Simulation summary

Task: estimate the r²SCAN result for SiO₂ (silicon dioxide) in Ibam, No. 72 (-3.6% equibiaxial strain in (010)).
Answer: total (electronic + ionic) dielectric constant 5
Experiment gives unstrained SiO2 (amorphous) a static permittivity of 3.9 (298 K).

Task: estimate the r2SCAN+D3(BJ)-ATM result for AgPN₂ in I4̄2d, No. 122.
Answer: total (electronic + ionic) dielectric constant 11

Q: What does r²SCAN give for K3HCl2 in P-3m1 (+0.75% uniaxial strain along [11-20])?
A: The total (electronic + ionic) dielectric constant is 6.

Q: What does PBEsol give for KRbFrH₃ in C2/m, No. 12?
A: The total (electronic + ionic) dielectric constant is 10.